| crystal | symmetry | functional | volume [Å³ per atom] |
|---|---|---|---|
| SrZrSbAsO8 | Cm | HSE06 | 15.9 |